First-principles data

- scandium iodide (ScI4) (P-1, No. 2): vdW-DF-cx magnetic moment 0.0 Bohr magnetons per atom